Calculations on dissociative electron capture by In(OSiH$_3$) to form In + SiH$_3$O⁻ in the gas phase with B2GP-PLYP-D3(BJ)//ωB97X-D3(BJ) (remark: not checked against measurements) yield a thermochemical threshold at 0 K of 1.34 eV.
With DD-PBE0 on HSE06 geometries, we obtain for substitutional copper on the hafnium site (Cu$_{\mathrm{Hf}}$) in monoclinic hafnium oxide in P2$_1$/c, No. 14 (charge 0, spin 1/2, about C1 symmetry, nucleus: Cu with 4 O at 1.81 to 1.89 Å, part of the defect, 3.06 Å from the atom with the most spin) (remark: a lower, rearranged state exists) an atomic spin population (Voronoi partitioning) of -0.001 electrons.
With r²SCAN on geometries relaxed in each spin, we obtain for gaseous Ti(C13H15)(C7H7) (C13H15 has SMILES CC(C)(C)[c-]1ccc2ccccc21, C7H7 has SMILES C1=CC=C[CH-]C=C1) (from the crystal with space group P21/c, 4 formula units per primitive cell, hypothetical packing copied from the Zr analogue) an energy of the S = 1 state relative to the S = 0 state of 84 kJ/mol.
Calculations on solid Ga2(C2H7N2)2(Me)4 (C2H7N2 has SMILES CN(C)[NH-]) (1 formula unit per primitive cell of the P-1 molecular crystal) with r²SCAN-D4//rev-vdW-DF2 (remark: the same calculation in rev-vdW-DF2 missed its lab check on differences between like compounds; melting and decomposition are ignored; this method overstates metal-organics' vapor pressures, on average over tenfold) yield a log₁₀(P$_{sat}$/Pa) at 25 °C of 0.5, a log₁₀(P$_{sat}$/Pa) at 75 °C of 2.9, a log₁₀(P$_{sat}$/Pa) at 125 °C of 4.6 and a subl. temp. (VP = 1 mmHg) of 331 K.
With PBE0-D3(BJ)//ωB97X-D3(BJ), we obtain for the gas-phase dissociative ionization e⁻ + Si(GeH3)(OMe)3 → Si(GeH3)(OMe)2⁺ + OCH3 + 2 e⁻ (remark: not checked against measurements) a thermochemical threshold at 0 K of 10.79 eV.
With r²SCAN+rVV10 on rev-vdW-DF2 geometries, we obtain for an ordered monolayer of the carboxylic acid C3H6O2 (R-COOH → RCOO* + H*, R = ethyl, H* on a surface anion) on bare (0001)-oriented α-Al$_2$O$_3$ substrate (2.56 molecules/nm², 1 per cell) (remark: not checked against measurements) a reaction energy per molecule relative to the uncoated surface and gas-phase molecules (negative = favorable) of -2.47 eV.
With harmonic transition-state theory on rev-vdW-DF2, we obtain for the surface reaction CH$_3$NHCH$_2$_ads → CH$_3$NHCH_ads + H_ads on single-crystal Ni(111) (remark: this method missed its lab check on barriers) a log10 of the rate constant of the forward reaction in s⁻¹ at 200 °C of 8.2, a log10 of the rate constant of the forward reaction in s⁻¹ at 300 °C of 9.0, a log10 of the rate constant of the forward reaction in s⁻¹ at 400 °C of 9.6 and a lg(k$_{rev}$/s⁻¹) at 300 °C, site-normalised, unit coverages of 7.9.
With rev-vdW-DF2//PBE0-D3(BJ), we obtain for the gas-phase reaction CH3CH2CHCH2 → CH3CHCHCH2 + H (remark: not checked against measurements) a molar reaction enthalpy at 298 K of 339.3 kJ mol⁻¹.
Calculations on an In atom (bonded to 6 O; 2.78 Å from the defect) at interstitial H (charge +1; as a hydroxyl; nearest metals In at 2.6 Å, Ga at 2.6 Å, In at 2.8 Å, In at 3.1 Å and In at 3.1 Å) in amorphous In-Ga-Zn oxide (In:Ga:Zn = 3:2:1) with HSE06 on r²SCAN geometries (remark: such values missed their lab check, which had only other elements; a learned potential made the glass; includes a lasting rearrangement of the glass; the sign means little, as η is near 1) yield a C_Q (e²qQ/h) of ¹¹⁵In of 164 MHz.
Calculations on a short-circuited Mo(110)/Hf$_{0.5}$Zr$_{0.5}$O$_2$(001)/Mo(110) capacitor with a polar Pca2_1 film (8 cation planes thick, ordered alloy, bcc Mo strained to fit the film, abrupt single-domain model, polarization counted from cubic fluorite, with La in place of all the outermost cations and 1/2 O removed for each outermost cation at its top interface) with PBEsol on r²SCAN+rVV10 geometries (remark: not checked against measurements; such voltages were far off in lab checks, mostly with the wrong sign) yield a built-in voltage V$_{bi}$ (top minus bottom electron barrier, D = 0) of 0.39 V.
With ωB97M-V/SMD//B3LYP-D4 with no outer waters, we obtain for [Ni(C$_6$H$_4$N$_3$)(H$_2$O)$_5$]⁺(aq) (octahedral, triplet, ligand bound by 1 ring N; ligand, in any protonation state: benzotriazole) a HOMO level of -8.519 eV, an energy of the lowest unoccupied molecular orbital (which may be diffuse) of 0.510 eV, a continuum solvation energy of -366.9 kJ mol⁻¹ and a μ about the COM of 17.02 D.
With CCSD(T)//ωB97X-D3(BJ), we obtain for the gas-phase dissociative electron attachment e⁻ + TeMeBr → TeMe⁻ + Br (remark: not checked against measurements) a thermochemical threshold at 0 K of 0.45 eV.